At the r²SCAN+rVV10 with HSE06 band edges level, MgF2(100) [P4_2/mnm] on top of GaP(110) [F-43m] shows a VBO (MgF2 − GaP) of -6.07 eV and a CBO (MgF2 − GaP) of 1.35 eV.

At the r²SCAN+rVV10 with HSE06 band edges level, Li2Se(110) [Fm-3m] on top of CuInSe2(110) [I-42d] shows a VBO (Li2Se − CuInSe2) of -1.04 eV and a CBO (Li2Se − CuInSe2) of 1.90 eV.